Tl2VBr4Cl2 (C2/m) | r²SCAN+U+rVV10 | minimum vanadium–chlorine bond distance d_min: 2.23 angstrom | minimum vanadium–bromine bond distance d_min: 2.53 angstrom | minimum thallium–bromine bond distance d_min: 3.30 angstrom
SrPd4Ag (F-43m) | r²SCAN | nearest-neighbour Pd–Pd distance: 2.68 angstrom | minimum palladium–silver bond distance d_min: 3.16 angstrom | minimum strontium–palladium bond distance d_min: 3.16 angstrom
Ti4Co2Ge5 (Ibam) | r²SCAN | minimum cobalt–germanium bond distance d_min: 2.41 angstrom | minimum titanium–germanium bond distance d_min: 2.51 angstrom | nearest-neighbour Ge–Ge distance: 2.55 angstrom
C6H7N2NaO6 (P-1) | r²SCAN+rVV10 | minimum oxygen–hydrogen bond distance d_min: 0.97 angstrom | minimum carbon–hydrogen bond distance d_min: 1.08 angstrom | minimum carbon–oxygen bond distance d_min: 1.22 angstrom | minimum carbon–nitrogen bond distance d_min: 1.33 angstrom | minimum sodium–oxygen bond distance d_min: 2.30 angstrom
Y4SiN3 (P6_3/mmc) | r²SCAN | minimum yttrium–nitrogen bond distance d_min: 2.38 angstrom | minimum yttrium–silicon bond distance d_min: 3.01 angstrom
La-Ga-Sn compound La12Ga5Sn (Immm) | r²SCAN | nearest-neighbour Ga–Ga distance: 2.58 angstrom | minimum lanthanum–gallium bond distance d_min: 3.07 angstrom | minimum lanthanum–tin bond distance d_min: 3.54 angstrom
ScAu2Zn3 (P6/mmm) | r²SCAN | nearest-neighbour Zn–Zn distance: 2.56 angstrom | minimum gold–zinc bond distance d_min: 2.67 angstrom | minimum scandium–gold bond distance d_min: 2.96 angstrom
manganese nickel gold nitride (Mn4NiAuN2) (P-6m2) | r²SCAN | minimum manganese–nitrogen bond distance d_min: 2.02 angstrom | minimum manganese–nickel bond distance d_min: 2.53 angstrom | minimum manganese–gold bond distance d_min: 2.80 angstrom
thallium vanadium chloride (Tl2VCl4) (I4/mmm) | r²SCAN+U+rVV10 | minimum vanadium–chlorine bond distance d_min: 2.45 angstrom | minimum thallium–chlorine bond distance d_min: 3.12 angstrom
YCoIrB2 (I-4m2) | r²SCAN | minimum cobalt–boron bond distance d_min: 2.08 angstrom | minimum iridium–boron bond distance d_min: 2.08 angstrom | minimum yttrium–boron bond distance d_min: 2.97 angstrom
Tl2CeBr2Cl4 (C2/m) | r²SCAN+rVV10 | minimum cerium–chlorine bond distance d_min: 2.62 angstrom | minimum cerium–bromine bond distance d_min: 2.77 angstrom | minimum thallium–chlorine bond distance d_min: 3.25 angstrom
Ba3Pt4In2 (C2/m) | r²SCAN | minimum platinum–indium bond distance d_min: 2.73 angstrom | minimum barium–platinum bond distance d_min: 3.15 angstrom
Ti-Zn-Ga compound Ti2ZnGa3 (Cmmm) | r²SCAN | nearest-neighbour Ga–Ga distance: 2.66 angstrom | minimum titanium–gallium bond distance d_min: 2.69 angstrom | minimum zinc–gallium bond distance d_min: 2.74 angstrom
Cs3BO3 (Pbam) | r²SCAN | minimum boron–oxygen bond distance d_min: 1.39 angstrom | minimum cesium–oxygen bond distance d_min: 2.82 angstrom
Ba2AcAg5Se6 (C2/m) | r²SCAN+rVV10 | minimum silver–selenium bond distance d_min: 2.53 angstrom | minimum actinium–selenium bond distance d_min: 3.07 angstrom | minimum barium–selenium bond distance d_min: 3.31 angstrom
Eu2PtSi3 (P6/mmm) | r²SCAN | nearest-neighbour Si–Si distance: 2.36 angstrom | minimum platinum–silicon bond distance d_min: 2.39 angstrom | minimum europium–silicon bond distance d_min: 3.22 angstrom | minimum europium–platinum bond distance d_min: 3.23 angstrom
Cs2Pb3Br8 (C2/m) | r²SCAN+rVV10 | minimum lead–bromine bond distance d_min: 2.96 angstrom | minimum cesium–bromine bond distance d_min: 3.53 angstrom
strontium titanium iridium oxide (Sr4Ti3IrO12) (P4/m) | r²SCAN | minimum titanium–oxygen bond distance d_min: 1.93 angstrom | minimum iridium–oxygen bond distance d_min: 1.97 angstrom | minimum strontium–oxygen bond distance d_min: 2.64 angstrom
Rb2HgNp3O12 (C2/m) | r²SCAN | minimum neptunium–oxygen bond distance d_min: 1.80 angstrom | minimum mercury–oxygen bond distance d_min: 2.01 angstrom | minimum rubidium–oxygen bond distance d_min: 2.99 angstrom
KCl2F8 (I422) | r²SCAN | minimum chlorine–fluorine bond distance d_min: 1.77 angstrom | minimum potassium–fluorine bond distance d_min: 2.74 angstrom
palladium platinum boride (Pd3PtB2) (Pm) | r²SCAN | minimum platinum–boron bond distance d_min: 2.08 angstrom | minimum palladium–boron bond distance d_min: 2.13 angstrom
barium calcium magnesium silicide (BaCaMg2Si2) (P-3m1) | r²SCAN | minimum magnesium–silicon bond distance d_min: 2.73 angstrom | minimum calcium–magnesium bond distance d_min: 3.07 angstrom | minimum barium–silicon bond distance d_min: 3.59 angstrom
silver tin telluride (Ag2SnTe3) (Fdd2) | r²SCAN+rVV10 | minimum silver–tellurium bond distance d_min: 2.73 angstrom | minimum tin–tellurium bond distance d_min: 2.74 angstrom
silver neptunium iodide (Ag3NpI8) (R-3m) | r²SCAN+rVV10 | minimum silver–iodine bond distance d_min: 2.87 angstrom | minimum neptunium–iodine bond distance d_min: 3.01 angstrom